Calculated properties

At the transition-state theory on PBEsol level, an individual nickel atom adsorbed on the (111) surface of rhodium under an equibiaxial compressive strain of 3% (remark: not checked against measurements; functionals disagree on its spin; only a scale, as the barrier is under 3 kT) shows an adatom hop rate per path along the easy diffusion direction at 400 °C of 1.8e+11 s⁻¹.
According to RPBE, O₂Si (P4₁2₁2) (α-cristobalite structure, in shear on (010) along [100], other stresses relaxed) has a shear stress based on instantaneous area at a shear strain γ of 1.4% of 0.39 GPa, a shear stress based on instantaneous area at a shear strain γ of 3.5% of 0.97 GPa, a shear stress based on instantaneous area at a shear strain γ of 7% of 1.93 GPa, a shear stress based on instantaneous area at a shear strain γ of 10.5% of 2.87 GPa, a shear stress based on instantaneous area at a shear strain γ of 14% of 3.79 GPa and a shear stress based on instantaneous area at a shear strain γ of 17.5% of 4.69 GPa.
At the ωB97M-V/SMD//B3LYP-D4 with 12 explicit outer waters level, aqueous-phase [La(C₆H₅O₂)(H₂O)₇]2+ (dodecahedral, singlet, ligand bound by 1 phenolic O, protonated at phenolic O; ligand, in any protonation state: catecholate) shows an intrinsic atomic orbital charge summed over the explicit outer waters of 0.38 e.
At the DD-PBE0 on HSE06 geometries level, the Y–N complex (Y_{Ge}–N_{O}) in quartz-type GeO₂ (charge +1, spin 1/2, about C1 symmetry, nucleus: O with 2 Ge at 1.79 to 1.81 Å and 1 Y at 2.81 Å, 2.85 Å from the atom with the most spin) (remark: a lower, rearranged state exists) shows a Fermi contact hyperfine coupling a_iso of ¹⁷O of 3.75 MHz, an A_dip(¹⁷O) (A∥ = A_iso + 2A_dip) of -0.55 MHz, a ¹⁷O nuclear quadrupole coupling e²Qq/h of -9.31 MHz and a local spin population from Voronoi analysis of 0.001 electrons.
According to binary-encounter-Bethe (BEB) theory on Hartree-Fock orbitals with an ωB97M-V threshold, gaseous ZnEt(OSiH3) (name: ethyl(siloxo)zinc) (remark: this method missed its lab check) has a σ_max (total electron-impact ionization) of 13.2 Å².
According to r2SCAN meta-GGA, Ge incorporated on the Mo sublattice in CMo (P6̄m2) (remark: not checked against measurements) has a heat of solution of germanium (references: bulk Ge and bulk Mo) of 5.27 eV.
According to r2SCAN-D4//ωB97X-D3(BJ), the gas-phase ion-pair formation e⁻ + MnCp(CO)(PH3) → MnCp(PH3)⁻ (as loosely held pieces) + CO⁺ + e⁻ (remark: not checked against measurements; a ground state's spin is unsure) has a thermochemical threshold at 0 K of 15.44 eV.
At the HSE06 (partly with r2SCAN force constants) + T-matrix and Boltzmann transport level, Pb incorporated on the Zn sublattice in OZn (neutral, 1e20 defects/cm³, averaged over directions) (remark: the same calculation in r2SCAN missed its lab check) shows a relative lowering of the 300 K lattice thermal conductivity of 50 % and an additional thermal resistivity at 300 K of 19 m K/kW.
According to PBEsol on rescaled r2SCAN geometries, a freestanding NW (wire axis ∥ [0001], D = 1.25 nm) of Re (P6₃/mmc) (37 atoms per repeat, 300 K, current along the wire) (remark: not checked against measurements) has a ballistic electrical conductance for a chemical potential shift of -0.2 eV of 13.3 G₀, a ballistic electrical conductance for a chemical potential shift of -0.1 eV of 14.4 G₀, a ballistic electrical conductance for a chemical potential shift of +0.1 eV of 9.91 G₀ and a ballistic electrical conductance for a chemical potential shift of +0.2 eV of 11.3 G₀.
At the optB88-vdW//rev-vdW-DF2 level, SiH3CH3 adsorbed on Si-terminated MnP-type RhSi(011) (axes b < a < c) precovered with 8.8 CH3 per nm² (1.58 nm² cell) (remark: the same calculation in rev-vdW-DF2 missed its lab check on clean surfaces; the layer rearranges into a lower form than its reference; the search may have missed a lower arrangement of the layer; it binds differently on the clean surface) shows a change in adsorption energy relative to the clean surface (positive = weaker binding) of 0.12 eV.
At the r2SCAN+rVV10 level, the reaction NH3(g) → NH2* + H* (dissociative adsorption) at the two atoms of one dimer (bare Si and bare Si) on 3C-SiC(001) (2×1), H-covered apart from the site (1.52 nm² cell) shows a d(N–Si) at the TS (bond formed) of 1.84 Å, a d(H–Si) at the TS (bond formed) of 1.90 Å, a TS bond length of the N–H bond that is cleaved of 1.39 Å and a lower bound on the imaginary mode frequency at the first-order saddle point of 1414 cm⁻¹.
According to HSE06 on r2SCAN geometries, an O atom (bonded to 1 In and 3 Zn; 3.46 Å from the defect) at interstitial H (charge +1; as a hydroxyl; nearest metals Zn at 2.3 Å, Zn at 2.4 Å, Zn at 2.8 Å, Zn at 2.8 Å and Zn at 2.8 Å) in amorphous In-Zn oxide (In:Zn = 1:5) (remark: such values missed their lab check; a learned potential made the glass) has a nuclear quadrupole coupling constant C_Q of ¹⁷O of 1.39 MHz.
According to r2SCAN on r2SCAN+rVV10 geometries, a Ta atom (in C8H21N3Ta; bonded to 3 N, and to N of the surface) of the adsorbed product of the step N-Ta(NtBu)(NEt2)2* + NH3 → N-Ta(NtBu)(NH2)(NEt2)* + HNEt2 (earlier: Ta(NtBu)(NEt2)3 binds at N-H and loses NEt2 as HNEt2) on β-Si3N4(0001) with 6.0 NH2 and 6.0 NH per nm² (coverage 0.67 per nm²) (remark: the product may have lower forms) has a ground-state Bader charge of Ta of 2.46 e, a Q_Bader of Ta (final state, incl. core-hole charge) of 2.23 e and a Bader electron gain ΔN of the adsorbate in response to core ionization (overestimates the transferred charge) of 0.32.
At the r2SCAN on r2SCAN+rVV10 geometries level, an F atom (bonded to Xe) of intact adsorbed XeF2 on bare anatase-phase TiO₂ (101) substrate (coverage 0.86 per nm²) (remark: at best metastable, as a reacted form is lower; less sure, as electrons probably drifted into a level that the hole pulls down) shows a Q_Bader of F (final state, incl. core-hole charge) of 0.05 e and a Bader electron gain ΔN of the adsorbate in response to core ionization (overestimates the transferred charge) of 0.33.
At the LAK ΔSCF on r2SCAN geometries level, an O atom (of a hydroxyl; neighbours In at 2.20 Å (which has 6 O), In at 2.26 Å (3 O), In at 2.44 Å (6 O); H at 0.973 Å; 0.97 Å from the defect) at interstitial H (charge -1; as a hydroxyl; nearest metals In at 2.6 Å, In at 2.7 Å, In at 2.8 Å, In at 3.5 Å and In at 3.6 Å) in In₂O₃ in the amorphous phase (remark: a learned potential made the glass; the structure isn't a minimum in HSE06; it may ionize in a larger cell; metals trap two of the electrons, and in HSE06 such forms are almost never as stable as charge +1; includes a lasting rearrangement of the glass; without the cell's charged background, about 0.2 eV higher per unit of positive charge) shows an O 1s BE shift vs. mean O BE of the defect-free film of 2.05 eV.
At the DFT (PBEsol) level, substitutional S on the Pt site at the 1/2⟨110⟩ 60° dislocation in Pt (Fm3̄m) (Burgers vector 1/2⟨110⟩, line along ⟨110⟩, glide plane (111), one defect per 8.3 Å of line) shows a S nearest-neighbour distance in bulk of 2.33 Å and a Löwdin charge of S in the bulk of 0.02 e.
At the rev-vdW-DF2 level, the band of the bend of GeH bonded to three Si (2 modes per cell) at the reacting site after the step NH3(g) → NH2* + H* (at neighbouring atoms of two dimers in one row (bare Ge and bare Ge)) on silicon (001) (clean, 2x1 reconstruction) (2.4 nm² cell) (remark: not checked against measurements; the product may have lower forms) shows a surface-normal component of the infrared intensity per cell of 0.2 km/mol.
At the r2SCAN+rVV10 level, the etch step (*Si)SiCl3 + Cl(g) → *Si• + SiCl4(g) (Cl• breaking the last Si-Si back bond; once the site has reacted with 2 Cl2) on Si0.5Ge0.5(100)-(2×1), with one Cl on each dimer atom (at a site where one Si atom starts bonded to Cl at 2.05, Cl at 2.06, Cl at 2.06, Si at 2.46 Å, 1.22 nm² cell) (remark: includes the strain of a crowded layer; one random arrangement of the alloy) shows a difference in zero-point energy between the transition state and the adsorbed state (TS minus adsorbed) of -0.01 eV.
At the RPBE ΔSCF on r2SCAN+rVV10 geometries level, a surface Ti atom (bonded to 8 Si, and to Br of the adsorbate; 0.1 Å above the adsorbate-free surface's top heavy atom; one of 2 alike) beside reacted SiBr4 (split into Br2Si (on Si and Ti) and 2 × Br (on Ti)) on bare C54-TiSi2(001) (coverage 0.64 per nm²) (remark: its lab check passed, but had no case like this; the thin slab distorts; the surface is metastable, as it has a lower form; its calibration, in a metal, may not carry over; other products may be lower) shows a BE(Ti 2p3/2) relative to the Fermi edge with single-line experimental calibration of 454.11 eV.
At the r2SCAN with semicore states level, a Ga atom (bonded to 4 O at 1.80 to 1.92 Å) (the higher in coupling of 2 such) in amorphous In-Ga-Zn oxide (In:Ga:Zn = 1:2:1) (defect-free, quenched sample 5) (remark: such values missed their lab check; a learned potential made the glass) shows a nuclear quadrupole coupling constant C_Q of ⁷¹Ga of 24.7 MHz.
At the HSE06//r2SCAN+rVV10 level, the removal of one surface atom as GeI4(g) on initially clean Ge(100)-p(2×2) with buckled dimers after adsorption of 9.4 I atoms per nm² (1.28 nm² cell) (remark: not checked against measurements; a rebuilt layer, which a real surface needn't reach; an upper bound) shows a lowest removal energy found among the sites, with any ligands supplied by the surface of 0.41 eV.
At the r2SCAN+rVV10 on rev-vdW-DF2 geometries level, an ordered monolayer of the thiol C12H26S (R-SH → RS* + ½ H2, R = dodecyl) on unmodified nickel (111) (3.85 molecules per nm², 1 per cell) (remark: not checked against measurements; uncertain by about 0.2 μB) shows a change in spin moment of the ferromagnetic slab upon adsorption of -0.3 μB per molecule.
According to HSE06 hybrid DFT, Cr incorporated on the Si sublattice in N₂OSi₂ (Cmc2₁) (net spin 3 μB at charge -1 and 4 μB at charge -2) (remark: such values missed their lab check) has a luminescence band width at 0 K for capture of a hole by the defect with charge -2 of 0.61 eV.
According to r2SCAN-D4//ωB97X-D3(BJ), the exit-channel complex of the gas-phase TaH₃(CH₃O)₂ + SiH₄ → TaH₄(CH₃O) + SiH₃OCH₃ ligand exchange (singlet) (remark: not checked against measurements) has an enthalpy relative to the separated reactants at 298 K of 42.9 kJ mol⁻¹.
According to HSE06 on r2SCAN geometries, an O atom (bonded to 1 In and 3 Zn; 3.87 Å from the defect) at an O vacancy with one H 2.0 Å away (charge -1; as H on metal; the missing O was bonded to 3 In and 1 Zn; the metals nearest to the vacant site are Zn at 1.5 Å, In at 2.0 Å, In at 2.3 Å, In at 2.8 Å and In at 3.0 Å) in amorphous indium-zinc oxide (1:1 In:Zn) (remark: such values missed their lab check; a learned potential made the glass; it may ionize in a larger cell; metals trap two of the electrons, and in HSE06 such forms are almost never as stable as charge +1) has a nuclear quadrupole coupling constant C_Q of ¹⁷O of -2.62 MHz.
According to collision-limit rate theory on PW6B95-D3(BJ)//ωB97X-D3(BJ), the gas-phase ligand exchange MoH3Cl + AlH3 → MoH4 + AlH2Cl (remark: not checked against measurements; no saddle was found, and the real rate may be far lower; the pair may be trapped as a complex) has an upper-bound log₁₀[k∞(100 °C)/(cm³ molec⁻¹ s⁻¹)] of -9.6, an upper-bound log₁₀[k∞(200 °C)/(cm³ molec⁻¹ s⁻¹)] of -9.6, an upper-bound log₁₀[k∞(300 °C)/(cm³ molec⁻¹ s⁻¹)] of -9.6 and an upper-bound log₁₀[k∞(400 °C)/(cm³ molec⁻¹ s⁻¹)] of -9.6.
According to r2SCAN with semicore states, a Ga atom (bonded to 4 O at 1.82 to 1.88 Å) in amorphous Ga-Zn oxide (Ga:Zn = 2:1) (defect-free, quenched sample 7) (remark: such values missed their lab check; a learned potential made the glass) has a nuclear quadrupole coupling constant C_Q of ⁷¹Ga of 15.4 MHz.
According to RPBE//r2SCAN+rVV10, the reaction Zr* + 4 F* + 3 CH3OH(g) → Zr vacancy + ZrF(OCH3)3(g) + 3 HF(g) at a top Zr atom (originally bonded to 6 F) on glassy ZrF₄ (1.39 nm² cell) (remark: r2SCAN+rVV10 missed its lab check on which materials etch; one site of one small amorphous model) has a ΔE_overall per atom removed of 2.83 eV.
According to optB88-vdW//rev-vdW-DF2, SiH₃N(CH₃)₂ adsorbed on Si-terminated IrSi(011) (b < a < c) precovered with 7.6 Cl nm⁻² (1.57 nm² cell) (remark: the same calculation in rev-vdW-DF2 missed its lab check on clean surfaces; it may split as it lands; a pose with a barely broken bond is lower; an adsorbed state may be short-lived; it binds differently on the clean surface) has a change in adsorption energy relative to the clean surface (positive = weaker binding) of 0.87 eV.
At the r2SCAN on HSE06 geometries level, the vacancy–Ga complex (Vac_{O}–Ga_{Zr}) in monoclinic O₂Zr (charge 0, spin 1/2, on the O site with 3 Zr at a mean 2.09 Å, about C1 symmetry, nucleus: O with 1 Ga at 2.01 Å and 2 Zr at 2.04 to 2.07 Å, 3.67 Å from the atom with the most spin) (remark: this charge is never the stable one) shows a ¹⁷O nuclear quadrupole coupling e²Qq/h of -1.34 MHz and a local spin population from Voronoi analysis of 0.043 electrons.
At the binary-encounter-Bethe (BEB) theory on Hartree-Fock orbitals with an ωB97M-V threshold level, gaseous YCl2(OtBu) (name: (tert-butoxo)dichloroyttrium) (remark: not checked against measurements) shows a σ_max (total electron-impact ionization) of 21.7 Å² and an electron energy at which the ionization cross section peaks of 76 eV.
At the HSE06 hybrid DFT level, Mo-site P in free-standing 2H-MoS₂ single layer (remark: not checked against measurements) shows a formation energy when neutral (from black P and bcc Mo) of 5.62 eV.